Computed values

Task: estimate the HSE06 result for the (100) surface of TiV2N (space group P4/nmm) (6.0 Å film).
Answer: work function 3.37 eV